Calculated properties

According to r2SCAN+U, ZnW2O6 [Pmn21] has a magnetic moment per atom of 0.00 μB/atom.
According to r²SCAN, Nb2VC2 [C2/m] has a magnetic moment per atom of 0.00 μB/atom.
At the HSE level, manganosite (MnO) shows a magnetic moment per atom of 0.00 μB/atom.
At the r²SCAN level, ordered ScSe0.5S0.5 [R3m] shows a magnetic moment per atom of 0.00 μB/atom.